Calculated properties

Crystal  Theory  Distance to the closest S atom at the transition state for the easiest surface hop [Å]  Height h at the TS of the most favorable hop, above the top atom of the clean surface [Å]  Bader charge at the transition state for the most favourable hop [e]  abs(μ_spin) on the adatom (Hirshfeld, easiest-hop saddle) [Bohr magnetons]
C on 1L 1T-ZrS2 (one adsorbed atom)  r²SCAN+rVV10  1.75  0.80  -0.39  0.00